Computed values

PBEsol predicts that ordered In0.5Al0.5P0.5As0.5 [R3m, #160] (+2% biaxial strain in the (0001) plane) has a calculated band gap of 0.7 eV.
r2SCAN gives TiTaVSi6 [P2, #3] (+3% uniaxial strain along [010]) a density of states within about 0.2 eV of the Fermi level of 0.307 states/eV per atom, an energy relative to the unstrained cell of 15.55 meV/atom and a uniaxial stress, positive in tension of 12.09 GPa.